When SnCuSbSe3(010) surface (P2_1/m, #11) (t_film = 6.0 Å) is calculated with r2SCAN meta-GGA, the E_vac − E_VBM is 5.00 eV.

When Ga5P2Sb3(100) surface (Imm2, #44) (t_film = 8.3 Å) is calculated with DFT (PBEsol), the E_vac − E_VBM is 4.86 eV.

When neutral Mo on the S site (Mo_S) (next to 1 Re and 2 Ta) in a sheet of tantalum molybdenum rhenium sulfide (TaMoReS6) (supercell size: 27 atoms) is calculated with HSEsol (remark: doubtful), the E_vac − E_VBM is 5.88 eV.

We ran r²SCAN+D3(BJ) on TiCsO6I(11-20) surface (P312, #149) (t_film = 5.2 Å) and found that its E_vac − E_VBM is 7.06 eV.

We ran r²SCAN+rVV10 on AlZnAsS(11-20) surface (R3m, #160) (t_film = 7.8 Å) and found that its E_vac − E_VBM is 5.96 eV.

When the (110) face of scandium niobium cobalt antimonide (ScNbCo2Sb2) (Pmn2_1, #31) (t_film = 11.3 Å) is calculated with DFT (PBEsol), the E_vac − E_VBM is 3.93 eV.

We ran r²SCAN+D3(BJ)-ATM on BaLi2GeO4(100) surface (I-42m, #121) (t_film = 10.8 Å) and found that its E_vac − E_VBM is 6.03 eV.

When the (010) face of lead tin mercury sulfide (Pb2Sn2HgS5) (Cm, #8) (t_film = 8.3 Å) is calculated with DFT-LDA, the E_vac − E_VBM is 4.75 eV.

When potassium monophosphide(100) surface (P2_12_12_1, #19) (t_film = 9.0 Å) is calculated with MS-PBEl, the E_vac − E_VBM is 2.41 eV.

When the (11-20) face of Fr-Zn-Bi compound FrZnBi (P-6m2, #187) (t_film = 9.4 Å) is calculated with optPBE-vdW, the E_vac − E_VBM is 3.52 eV.

We ran HISS+SOC on the (001) surface of Rb2SbF5 (Cmcm) (16.9 Å film) and found that its E_vac − E_VBM is 7.44 eV.

When the (11-20) face of indium tin bromide (InSnBr3) (R3c, #161) (t_film = 4.0 Å) is calculated with r2SCAN meta-GGA, the E_vac − E_VBM is 5.92 eV.

We ran GAM on the (100) surface of BaCdBiF (P4/nmm) (9.3 Å film) and found that its E_vac − E_VBM is 2.75 eV.

We ran HSE12s on a (010) thin film of strontium nickel fluoride (SrNiF4) (≈7-Å-thick layer with the outermost F substituted by H, indices in the ordered crystal's lattice basis) and found that its E_vac − E_VBM is 6.85 eV.

We ran rVV10 on a free-standing 2D crystal of Sc2O2ClBr (Pmm2, #25) (2-layer-thick film) (remark: doubtful) and found that its E_vac − E_VBM is 7.48 eV.

When ZnCd3S3Se(010) surface (Cm, #8) (t_film = 8.1 Å) is calculated with HLE16, the E_vac − E_VBM is 7.55 eV.

When a sheet of ZrP2O6F2 is calculated with HSE06 hybrid DFT, the E_vac − E_VBM is 9.17 eV.

We ran r²SCAN+D3(BJ)-ATM on tetragonal scheelite bismuth vanadate(101) surface (t_film = 9.3 Å) and found that its E_vac − E_VBM is 6.36 eV.

When the (100) face of barium magnesium bismuth hydride (BaMgBiH) (P4/nmm, #129) (t_film = 7.1 Å) is calculated with HISS, the E_vac − E_VBM is 3.83 eV.

When a free-standing 2D crystal of gallium tin iodide (Ga2SnI6) (R3, #146) (2-layer-thick film) is calculated with HSE06+D3, the E_vac − E_VBM is 6.31 eV.

When the (010) face of magnesium mercury sulfide (MgHgS2) (Pna2_1, #33) (t_film = 12.2 Å) is calculated with r2SCAN meta-GGA, the E_vac − E_VBM is 6.32 eV.

We ran r²SCAN+D3(BJ)+SOC on a free-standing 2D crystal of AcFBrI (R3m, #160) (2-layer-thick film) (remark: doubtful) and found that its E_vac − E_VBM is 6.54 eV.

When the (001) surface of BaTeSe2 (C2/c) (7.2 Å film) is calculated with rVV10, the E_vac − E_VBM is 4.68 eV.

We ran HSEsol on the (010) face of mercury tin sulfide (HgSnS) (P2_1/m, #11) (t_film = 11.9 Å) and found that its E_vac − E_VBM is 4.32 eV.